HSE06 gives TiFeO3 (space group Cmcm, orthorhombic) a computed least direct gap of 2.51 eV. HSE06 gives TlPaOBr4 (space group C2/m) a computed least direct gap of 3.49 eV, a computed band gap with spin-orbit coupling of 3.05 eV and a computed least direct gap with spin-orbit coupling of 3.28 eV. HSE06 predicts that ThCr2CsO8 (space group P-1, triclinic) has a computed least direct gap of 2.00 eV and a computed band gap with spin-orbit coupling of 1.96 eV. r2SCAN predicts that Zr(Se2O5)(SeO4) (space group Cc) has a computed least direct gap of 3.88 eV. HSE06 predicts that Rb2LiYSb2 (space group Ibam) has a computed least direct gap of 1.55 eV, a computed band gap with spin-orbit coupling of 1.50 eV and a computed least direct gap with spin-orbit coupling of 1.52 eV. HSE06 gives witherite (BaCO3) (space group Pnma, orthorhombic) a computed least direct gap of 6.28 eV and a computed band gap with spin-orbit coupling of 6.28 eV. HSE06 gives Mg2TeI2 (space group R-3m, rhombohedral) a computed least direct gap of 3.14 eV, a computed band gap with spin-orbit coupling of 2.02 eV and a computed least direct gap with spin-orbit coupling of 3.02 eV. HSE06 gives NbAlBa2O6 (space group Fm-3m, cubic) a computed least direct gap of 4.49 eV and a computed band gap with spin-orbit coupling of 4.46 eV. HSE06 predicts that TlCmS2 (space group R-3m, rhombohedral) has a computed least direct gap of 2.32 eV and a computed band gap with spin-orbit coupling of 2.17 eV. r2SCAN+U predicts that ZnUSbO6 (space group P-31c) has a computed least direct gap of 2.29 eV and a computed band gap with spin-orbit coupling of 2.12 eV. HSE06 gives NpTl3Br7 (space group Cm, monoclinic) a computed least direct gap of 2.01 eV. HSE06 gives Ca2RuOsO6 (space group P21/m) a computed least direct gap of 0.61 eV. HSE06 predicts that VHg2F8 (space group C2/m, monoclinic) has a computed least direct gap of 3.50 eV and a computed band gap with spin-orbit coupling of 3.37 eV. HSE06 predicts that Y5FrS8 (space group C2/m, monoclinic) has a computed least direct gap of 3.21 eV, a computed band gap with spin-orbit coupling of 3.06 eV and a computed least direct gap with spin-orbit coupling of 3.20 eV. HSE06 gives C8H4N8Tl2 (space group C2/c, monoclinic) a computed least direct gap of 3.92 eV, a computed band gap with spin-orbit coupling of 3.69 eV and a computed least direct gap with spin-orbit coupling of 3.90 eV. r2SCAN gives Ba2CeCu2S5 (space group C2/m) a computed least direct gap of 0.48 eV. HSE06 gives IrNaRb2Br6 (space group P-3m1, trigonal) a computed least direct gap of 3.10 eV, a computed band gap with spin-orbit coupling of 2.90 eV and a computed least direct gap with spin-orbit coupling of 2.90 eV. r2SCAN gives Rb2K3PuO6 (space group C2/m) a computed least direct gap of 2.43 eV and a computed band gap with spin-orbit coupling of 1.80 eV. HSE06 predicts that Na2CaNpTe4 (space group P2/m) has a computed least direct gap of 1.35 eV. HSE06 gives Cs2NiMoSe4 (space group Fddd) a computed least direct gap of 1.74 eV and a computed band gap with spin-orbit coupling of 1.36 eV. HSE06 predicts that CoCu2Cl4 (space group I-42m, tetragonal) has a computed least direct gap of 3.08 eV. HSE06 predicts that BaY2F8 (space group P4/mmm) has a computed least direct gap of 8.44 eV and a computed band gap with spin-orbit coupling of 8.44 eV. HSE06 predicts that FrVN2 (space group Fd-3m) has a computed least direct gap of 1.25 eV, a computed band gap with spin-orbit coupling of 1.23 eV and a computed least direct gap with spin-orbit coupling of 1.25 eV. r2SCAN+rVV10 gives HfCuTlTe2Se (space group Cmcm, orthorhombic) a computed least direct gap of 0.25 eV and a computed band gap with spin-orbit coupling of 0.17 eV.